{"formula": "bare C54 TiSi₂(001) surface", "case": "reaction [C4H9O3P]H* + HfCl4 → [C4H9O3P]HfCl3* + HCl at a full inhibitor layer of butylphosphonic acid (bound by BuPO3H2 → PC4H10O3* + H*; 3.8 per nm²), cell footprint 1.57 nm², gas pressure set to 10 Pa", "xc": "transition-state theory on optB88-vdW//r²SCAN+rVV10", "remark": "not checked against measurements; a chelated product may be lower; the slab has a lower form; with estimated vibrations", "log10 of the back-reaction rate constant in s⁻¹ at 250 °C": 12.1}
{"formula": "gas-phase reaction Rh(C5Me5)(CO)2 + H2 → RhH(CO)2 + C5Me5H", "xc": "transition-state theory on ωB97M(2)//PBE0-D3(BJ)", "remark": "not checked against measurements; the saddle lies below the separated products; oxidative addition wasn't searched", "log10 of the pseudo-first-order rate constant in s⁻¹ at 100 Pa of co-reactant and 200 °C": -15.6, "log10 of the pseudo-first-order rate constant in s⁻¹ at 100 Pa of co-reactant and 300 °C": -12.2, "log10 of the pseudo-first-order rate constant in s⁻¹ at 100 Pa of co-reactant and 400 °C": -9.9}
{"formula": "surface decomposition of TaBr₄* to TaBr₃* + Br* on the Si termination of TaSi₂(101̄2)", "xc": "harmonic transition-state theory on RPBE//rev-vdW-DF2", "log10 k_fwd (s⁻¹) at 200 °C": 12.4, "log10 k_fwd (s⁻¹) at 300 °C": 12.4, "log10 k_fwd (s⁻¹) at 400 °C": 12.4}
{"formula": "InGaZnO₄ (amorphous, low density, 5.24 g/cm³)", "case": "O atom (bonded to 3 Zn; 2.93 Å from the defect) at an O vacancy (charge 0; the missing O was bonded to 1 In and 2 Zn; nearest metals Zn at 1.6 Å, In at 1.8 Å, Zn at 2.1 Å, Zn at 3.8 Å and In at 4.0 Å)", "xc": "r²SCAN", "remark": "such values missed their lab check; a learned potential made the glass", "electric quadrupole coupling constant C_Q of the O-17 nucleus [MHz]": 4.24, "η (EFG)": 0.44}
{"formula": "surface reaction Ru(cyclo[CCH₂CH₂CHCHCH₂CH₂CH])_ads → Ru_ads + cyclo[CCH₂CH₂CHCHCH₂CH₂CH]_ads on Ru(0001)", "xc": "optB88-vdW//rev-vdW-DF2", "remark": "the same calculation in rev-vdW-DF2 missed its lab check; only an estimate, as no saddle converged", "activation energy (Ea) relative to the adsorbed reactant state [eV]": 1.02}
{"formula": "decomposition of the WF adsorbate to W and F adatoms on silicon-terminated tetragonal WSi₂(112)", "xc": "optB88-vdW//rev-vdW-DF2", "remark": "this method puts whole depositions too far uphill", "ΔE_rxn (species adsorbed separately) [eV]": 0.48}
{"formula": "SiH₃ on Co/Si-terminated CoSi(100) with 20.5 preadsorbed Co atoms/nm²", "case": "in-plane cell area 1.17 nm²", "xc": "RPBE//rev-vdW-DF2", "remark": "the same calculation in rev-vdW-DF2 missed its lab check on clean surfaces; an adsorbed state may be short-lived", "energy of formation from SiH₄(g) and H₂(g) [eV]": -1.47, "change in E_ads with respect to the pristine surface (positive = less strongly bound) [eV]": -0.81}
{"formula": "reaction NbI5(g) + 2 SiHCl3(g) + 9/2 H2(g) → NbSi2(s) + 6 HCl(g) + 5 HI(g)", "xc": "r²SCAN+rVV10//rev-vdW-DF2", "remark": "this method missed its lab check, putting depositions too far uphill", "electronic energy of reaction [eV]": 6.55, "ΔG_rxn (200 °C, each gas at 1 bar) [eV]": 3.98, "ΔG_rxn (300 °C, each gas at 1 bar) [eV]": 3.48, "ΔG_rxn (400 °C, each gas at 1 bar) [eV]": 2.99}
{"formula": "dissociation of adsorbed SiClI into adsorbed SiCl and I on the Ni/Si-terminated NiSi(111) surface", "xc": "harmonic transition-state theory on optB88-vdW//rev-vdW-DF2", "remark": "the same calculation in rev-vdW-DF2 missed its lab check on barriers; the saddle has no imaginary mode on a rigid slab; the surface itself rearranges; the barrier may be too low, as DFT didn't follow the whole path", "log10 of the reverse reaction rate per site in s⁻¹ at unit coverages and 300 °C": 5.0}
{"formula": "the aqueous cleavage of the Si-N bond of Si(NH2)2F-NHSiH3 (a cluster model of silicon nitride) by H2F3⁻", "case": "3 further explicit waters, etchant at 1 mol/L, associative path", "xc": "LC-ωPBE-D3(BJ)/SMD//B3LYP-D4", "remark": "this method missed its lab check; probably overstates the barrier, as another protonated group would leave first; ωB97M-V's Si-N barriers are far below those from measured etch rates", "effective activation Gibbs energy at 25 °C (maximum rise above the lowest preceding minimum, reactants included) [kJ mol⁻¹]": 47.8, "log10(k_Eyring/s⁻¹) per bond at 25 °C with 1 mol/L etchant": 4.4}
{"formula": "OH-terminated α-cristobalite SiO₂(101) bearing 4.9 single Si–OH groups per square nanometer", "case": "surface O atom (bonded to H, and to C of the adsorbate; accepting an H bond from O, donating an H bond to O; 1.0 Å above the adsorbate-free surface's top heavy atom) beside reacted C2H2 (turned into C2H3O (with OH from the slab, on Si)), coverage 0.61 × 10¹⁴ cm⁻²", "xc": "HSE06 ΔSCF on r²SCAN+rVV10 geometries", "remark": "its lab check passed, but had no case like this; other products may be lower", "O 1s core ionization energy (relative to the vacuum level of the surface with no adsorbate, calibrated using one experimental peak) [eV]": 538.98, "O 1s BE shift from the substrate signal [eV]": 1.03}
{"formula": "Si-I", "case": "vanadium interstitial, charge-state-specific ground-state geometry", "xc": "HSE06", "remark": "the spin is unsure", "Ω_rel at q = 0 [Å3]": 4.4, "dE_f/dε for biaxial strain in the (001) plane, tension positive, q = 0 [meV/%]": -34, "strain derivative of the defect formation energy under uniaxial tension along [110], charge state 0 [meV/%]": -16}
{"formula": "wurtzite AlN", "case": "Pt_Al, q = -3, Pt relaxed off-site, no electron–phonon scattering, defect density 1e20 cm⁻³", "xc": "PBEsol (partly with r²SCAN force constants) + T-matrix and Boltzmann transport", "remark": "the same calculation in r2SCAN missed its lab check on dopants that give free carriers; the defect's scattering is probably a little low", "average inverse relaxation time for phonon-defect scattering at 2 THz [ns⁻¹]": 420, "average inverse relaxation time for phonon-defect scattering at 3 THz [ns⁻¹]": 230, "average inverse relaxation time for phonon-defect scattering at 4 THz [ns⁻¹]": 58, "average inverse relaxation time for phonon-defect scattering at 6 THz [ns⁻¹]": 220, "average inverse relaxation time for phonon-defect scattering at 8 THz [ns⁻¹]": 210, "average inverse relaxation time for phonon-defect scattering at 12 THz [ns⁻¹]": 170}
{"formula": "OH-terminated amorphous HfO₂ (6.7 OH nm⁻²)", "case": "surface Hf atom (bonded to 6 O, and to O of the adsorbate; 3.1 Å below the adsorbate-free surface's top heavy atom; one of 2 alike) beside adsorbed atomic O, coverage 0.84 × 10¹⁴ cm⁻²", "xc": "r²SCAN on r²SCAN+rVV10 geometries", "remark": "one small patch, and a learned potential made the glass; a bond of the surface opens", "ground-state Bader charge of Hf [e]": 2.64, "final-state partial charge on Hf from Bader analysis, including the charge of the core hole [e]": 2.78, "full span of initial-state Hf 4f7/2 XPS shifts within the set of like atoms (highest − lowest) [eV]": 0.12}
{"formula": "single Ru atom on free-standing monolayer 1H-WSe₂ with a V_WSe3 vacancy complex (one W and three neighbouring Se, cut from the upper face)", "case": "adsorbed from below", "xc": "r²SCAN+rVV10", "remark": "this method missed its lab check", "z coordinate relative to the sheet's mid-plane [Å]": -0.20}
{"formula": "anatase cell of 8 TiO₂ units in which aluminum replaces 1 of the titanium atoms and chlorine replaces 1 of the oxygen atoms", "case": "space group P1, fully optimized lattice, most stable atomic arrangement found, axes referred to ideal anatase with a ≤ b", "xc": "PBEsol", "remark": "the same calculation in PBEsol on the r2SCAN+rVV10 structure missed its lab check", "high-frequency dielectric constant along a": 6.31, "ε∞ (E ∥ b)": 5.91, "optical permittivity ε∞ along c": 5.87}
{"formula": "PtAl", "sg": "P213", "case": "free-standing 1.71 nm thick (100) film, 14 atomic layers, both faces Al/Pt-terminated and cut 0.92 Å above the next Al/Pt layer, 300 K, current along the more conductive in-plane <100> axis", "xc": "PBEsol + non-self-consistent spin-orbit coupling on rescaled r²SCAN geometries", "remark": "not checked against measurements", "width-normalized ballistic conductance at ΔEF = -0.2 eV [G₀/nm]": 5.14, "width-normalized ballistic conductance at ΔEF = -0.1 eV [G₀/nm]": 4.30, "width-normalized ballistic conductance at ΔEF = +0.1 eV [G₀/nm]": 5.16, "width-normalized ballistic conductance at ΔEF = +0.2 eV [G₀/nm]": 5.67}
{"formula": "β-Si3N4(0001) with 6.0 F and 6.0 NH per nm²", "case": "recoil ejection of H from the surface, outward normal impulse on the hydrogen atom, bound to 1 surface nitrogen atom and recessed 0.45 Å from the highest atom, 1.50 nm² simulation cell at 0 K", "xc": "r²SCAN molecular dynamics", "remark": "not checked against measurements; from the kinematics of one elastic head-on hit from behind, so not a sputtering threshold", "E_min for He ions to deliver the threshold recoil [eV]": 8.27, "E_min for Ne ions to deliver the threshold recoil [eV]": 29.3, "E_min for Ar ions to deliver the threshold recoil [eV]": 55.3, "E_min for Kr ions to deliver the threshold recoil [eV]": 113, "E_min for Xe ions to deliver the threshold recoil [eV]": 176, "threshold electron energy for knock-on ejection [keV]": 2.44}
{"formula": "RuAl", "sg": "Pm-3m", "case": "free-standing 0.78 nm thick (111) film, 9 atomic layers, both faces Al-terminated, 300 K, current along [10-1]", "xc": "PBEsol on rescaled r²SCAN geometries", "remark": "not checked against measurements", "ballistic-limit G/W [G₀/nm]": 5.19, "Sharvin conductance per unit area [×10¹⁵ S/m²]": 0.520, "per-area ballistic conductance ratio (G/A)/(G/A)_bulk": 0.379, "σ/σ_bulk (same constant τ)": 0.194}
{"formula": "amorphous Ta₂O₅ (OH density 4.7 nm⁻²) with MoCl₅ dissociatively chemisorbed as MoCl₄* and Cl* (the Mo atom having extracted one surface O in the relaxed product)", "case": "reaction MoOCl4* + H2 → MoHCl4(OH)*, cell footprint 1.27 nm², gas pressure set to 10 Pa", "xc": "transition-state theory on r²SCAN+rVV10", "remark": "not checked against measurements; a higher saddle may lie on the way; one patch of a glass that a learned potential made; the precursor's own reaction is doubtful; the product can fall back, so it assumes a further step that takes 1 s; the reference surface relaxed to a lower form; the slab has a lower form; with estimated vibrations", "log₁₀ of the net reaction rate per surface site (s⁻¹) at 150 °C, side reactions ignored": -22.0, "log₁₀ of the net reaction rate per surface site (s⁻¹) at 250 °C, side reactions ignored": -20.1, "log₁₀ of the net reaction rate per surface site (s⁻¹) at 350 °C, side reactions ignored": -18.7, "log₁₀ of the net reaction rate per surface site (s⁻¹) at 450 °C, side reactions ignored": -17.8}
{"formula": "SiMe3Cl adsorbed on hydroxylated anatase TiO2(001), with 4.7 terminal OH per nm²", "case": "molecularly adsorbed at 0.78 per nm²", "xc": "r²SCAN+rVV10", "remark": "not checked against measurements; the real surface's reconstruction is left out", "adsorption energy, negative when adsorption is favourable [eV]": -0.60}
{"formula": "Ag", "sg": "Fm-3m", "case": "F trapped at a vacancy, vacancies in equilibrium, under 1 bar of F2, if no compound forms", "xc": "r²SCAN", "remark": "not checked against measurements; it has a very soft mode at the vacancy, so its vibrations are rough; beyond the dilute limit, so only a formal value", "common logarithm of the equilibrium F-to-host atom ratio in solid solution at 100 °C": 21.7, "common logarithm of the equilibrium F-to-host atom ratio in solid solution at 400 °C": 11.4, "common logarithm of the equilibrium F-to-host atom ratio in solid solution at 800 °C": 6.7}
{"formula": "Al2O3 on In0.5Ga0.5As(110)", "case": "Ga atom (bonded to 3 As at 2.43 to 2.46 Å; 1.1 Å into the In0.5Ga0.5As from the interface) in a stack", "xc": "HSE06", "remark": "one small model of the interface; the alloy is an ordered stand-in", "ground-state intrinsic atomic orbital (IAO) charge on the gallium atom [e]": 0.26}
{"formula": "clean (110) facet of W", "case": "reaction Hf(NEtMe)4 → C12H31HfN4* + H* (by C-H scission; Hf(NEtMe)4 = tetrakis(ethylmethylamido)hafnium) at a full inhibitor layer of aniline (bound by aniline → C6H6N* + ½ H2; 2.0 per nm²), A = 1.48 nm² per cell", "xc": "r²SCAN+rVV10", "remark": "not checked against measurements; an unconfirmed saddle", "ETS − E(separated reactants) [eV]": -0.64, "reaction barrier from the adsorbed state [eV]": 0.53, "ΔETS, inhibited minus uninhibited surface, each at its best site [eV]": 2.77}